Simulation summary

[DFT (r2SCAN)] Cr2Fe3Rh4 (space group C2/m): chromium 3d occupation number per atom = 4.9, barycentre of the filled part of the Cr 3d band referenced to the Fermi energy = -2.42 eV, iron 3d occupation number per atom = 6.6, barycentre of the filled part of the Fe 3d band referenced to the Fermi energy = -3.27 eV, rhodium 4d occupation number per atom = 8.3, barycentre of the filled part of the Rh 4d band referenced to the Fermi energy = -3.05 eV
[DFT (r2SCAN)] Ca2PdSn2 intermetallic (space group P4/mbm, No. 127): palladium 4d occupation number per atom = 9.4, barycentre of the filled part of the Pd 4d band referenced to the Fermi energy = -2.93 eV, tin 5s occupation number per atom = 1.6, barycentre of the filled part of the Sn 5s band referenced to the Fermi energy = -7.40 eV, tin 5p occupation number per atom = 3.5, barycentre of the filled part of the Sn 5p band referenced to the Fermi energy = -2.19 eV
[DFT (r2SCAN)] Ho2Te4O11 (space group C2/c): holmium 5d occupation number per atom = 1.2, occupied Ho 5d band center relative to the valence band maximum = -3.39 eV, tellurium 5s occupation number per atom = 1.3, occupied Te 5s band center relative to the valence band maximum = -8.09 eV, tellurium 5p occupation number per atom = 1.9, occupied Te 5p band center relative to the valence band maximum = -4.31 eV
[DFT (r2SCAN)] La2Ni3RhGe4 (lanthanum nickel rhodium germanide) (space group P-4m2, No. 115): lanthanum 5d occupation number per atom = 2.3, barycentre of the filled part of the La 5d band referenced to the Fermi energy = -2.86 eV, lanthanum 4f occupation number per atom = 0.2, barycentre of the filled part of the La 4f band referenced to the Fermi energy = -1.94 eV, nickel 3d occupation number per atom = 8.8, barycentre of the filled part of the Ni 3d band referenced to the Fermi energy = -2.10 eV
[DFT (r2SCAN)] NbNiCu intermetallic (space group Immm, No. 71): niobium 4d occupation number per atom = 4.5, barycentre of the filled part of the Nb 4d band referenced to the Fermi energy = -2.39 eV, nickel 3d occupation number per atom = 8.8, barycentre of the filled part of the Ni 3d band referenced to the Fermi energy = -1.69 eV, copper 3d occupation number per atom = 9.6, barycentre of the filled part of the Cu 3d band referenced to the Fermi energy = -3.25 eV
[DFT (r2SCAN)] LaPdAuGe2 (lanthanum palladium gold germanide) (space group P4/nmm, No. 129): lanthanum 5d occupation number per atom = 2.1, barycentre of the filled part of the La 5d band referenced to the Fermi energy = -2.58 eV, lanthanum 4f occupation number per atom = 0.2, barycentre of the filled part of the La 4f band referenced to the Fermi energy = -1.86 eV, palladium 4d occupation number per atom = 9.2, barycentre of the filled part of the Pd 4d band referenced to the Fermi energy = -3.89 eV
[DFT (r2SCAN)] Ca2IrAu3Ga4 intermetallic (space group P-4m2, No. 115): gallium 4p occupation number per atom = 2.5, barycentre of the filled part of the Ga 4p band referenced to the Fermi energy = -3.38 eV
[r²SCAN+rVV10] Cs3Sc3ZrTe8 (cesium scandium zirconium telluride) (space group R-3m, No. 166): tellurium 5p occupation number per atom = 4.8, occupied Te 5p band center relative to the valence band maximum = -2.22 eV
[DFT (r2SCAN)] RbCeRuH6 (rubidium cerium ruthenium hydride) (space group F-43m, No. 216): rubidium 4p occupation number per atom = 6.0, occupied Rb 4p band center relative to the valence band maximum = -10.28 eV, cerium 5d occupation number per atom = 1.5, occupied Ce 5d band center relative to the valence band maximum = -2.84 eV, cerium 4f occupation number per atom = 1.2, occupied Ce 4f band center relative to the valence band maximum = -0.18 eV
[r²SCAN+rVV10] Tl3Bi2TiTe6 (thallium bismuth titanium telluride) (space group C2/m, No. 12): thallium 6s occupation number per atom = 1.9, occupied Tl 6s band center relative to the valence band maximum = -5.65 eV, thallium 6p occupation number per atom = 1.1, bismuth 6s occupation number per atom = 2.0, occupied Bi 6s band center relative to the valence band maximum = -11.44 eV, bismuth 6p occupation number per atom = 2.6
[DFT (r2SCAN)] YTi2CoIr intermetallic (space group I4mm, No. 107): yttrium 4d occupation number per atom = 2.0, barycentre of the filled part of the Y 4d band referenced to the Fermi energy = -2.27 eV, titanium 3d occupation number per atom = 2.9, barycentre of the filled part of the Ti 3d band referenced to the Fermi energy = -1.82 eV, cobalt 3d occupation number per atom = 7.9, barycentre of the filled part of the Co 3d band referenced to the Fermi energy = -1.88 eV
[DFT (r2SCAN)] La2Ir2Ag intermetallic (space group Immm, No. 71): lanthanum 5d occupation number per atom = 2.2, barycentre of the filled part of the La 5d band referenced to the Fermi energy = -2.80 eV, lanthanum 4f occupation number per atom = 0.2, barycentre of the filled part of the La 4f band referenced to the Fermi energy = -2.18 eV, iridium 5d occupation number per atom = 8.1, barycentre of the filled part of the Ir 5d band referenced to the Fermi energy = -2.47 eV
[DFT (r2SCAN)] CaMgAg4 intermetallic (space group F-43m, No. 216): silver 4d occupation number per atom = 9.9, barycentre of the filled part of the Ag 4d band referenced to the Fermi energy = -4.94 eV
[r²SCAN+U+rVV10] CsKCo2Br6 (cesium potassium cobalt bromide) (space group C2/c, No. 15): cesium 5p occupation number per atom = 6.0, occupied Cs 5p band center relative to the valence band maximum = -6.64 eV, potassium 3p occupation number per atom = 6.0, occupied K 3p band center relative to the valence band maximum = -11.68 eV, cobalt 3d occupation number per atom = 7.3, occupied Co 3d band center relative to the valence band maximum = -3.16 eV
[r²SCAN+rVV10] C2H2AgN7O4 (space group P2_12_12_1, No. 19): silver 4d occupation number per atom = 9.9, occupied Ag 4d band center relative to the valence band maximum = -1.26 eV, carbon 2p occupation number per atom = 2.6, occupied C 2p band center relative to the valence band maximum = -5.48 eV, oxygen 2p occupation number per atom = 4.5, occupied O 2p band center relative to the valence band maximum = -3.55 eV
[r²SCAN+rVV10] K12PaO7 (potassium protactinium oxide) (space group R-3, No. 148): potassium 3p occupation number per atom = 5.9, barycentre of the filled part of the K 3p band referenced to the Fermi energy = -14.83 eV, protactinium 6d occupation number per atom = 1.7, barycentre of the filled part of the Pa 6d band referenced to the Fermi energy = -3.44 eV, protactinium 5f occupation number per atom = 1.5, barycentre of the filled part of the Pa 5f band referenced to the Fermi energy = -2.47 eV